crystal, case, functional, specific surface energy [J m-2]
beta-lithium antimonide, (331) facet, r2SCAN+rVV10, 0.66